Cr1 Cu1 F6 (R$\bar{3}$, no. 148), at T = 300 K
functional: r2SCAN+U
lattice thermal conductivity: 14 W/(m K)
isotopically pure lattice thermal conductivity: 14 W/(m K)
lattice thermal conductivity in 100 nm grains: 9.7 W/(m K)
lattice thermal diffusivity: 4.4 mm²/s
isochoric heat capacity: 3.05 MJ/(m³ K)
heat capacity weighted anharmonic linewidth percent of frequency: 1.8

Ag2 Ge1 Hg1 S4 (I$\bar{4}$2m, no. 121)
functional: GW (G0W0 from r2SCAN)
calculated least direct gap: 1.33 eV
calculated band gap with spin-orbit coupling: 1.31 eV
calculated least direct gap with spin-orbit coupling: 1.31 eV